[LDA] trigonal Ag2Ni intermetallic (P-3m1): R at 589 nm = 62.09 %, real part of the complex refractive index at 589 nm = 2.406, imaginary part of the refractive index at 589 nm = 3.713, real part of the complex refractive index at 193 nm = 1.133, imaginary part of the refractive index at 193 nm = 1.519
[r²SCAN] orthorhombic magnesium molybdenum selenide Mg2MoSe5 (Cmcm), 15 GPa: R at 589 nm = 52.91 %, imaginary part of the refractive index at 589 nm = 3.000, real part of the complex refractive index at 193 nm = 2.094, imaginary part of the refractive index at 193 nm = 1.904